{"formula": "Si(001)-(2×1) slab with the remaining surface sites passivated by hydrogen", "case": "band of the antisymmetric Si-H stretch of SiH3 bonded to Si (2 modes per cell) at the reacting site after the step Si2H6(g) → Si2H5* + H* (at the two atoms of one dimer (bare Si and bare Si)), slab model with a cell area of 2.4 nm²", "xc": "rev-vdW-DF2", "remark": "the product may have lower forms", "harmonic band position averaged over modes with intensities as weights [cm-1]": 2148}
{"formula": "α-cristobalite SiO2(101) surface with 4.9 single silanol groups per nm²", "case": "band of the symmetric Mo-Cl stretch of Cl bonded to Mo (one mode per cell) at the reacting site before the step O-MoCl4* + NH3 → O-MoCl3(NH2)* + HCl (earlier: MoCl5 binds at O-H and loses Cl as HCl), slab model with a cell area of 1.6 nm²", "xc": "r2SCAN+rVV10", "remark": "such values missed their lab check in r2SCAN+rVV10", "harmonic wavenumber [cm-1]": 402}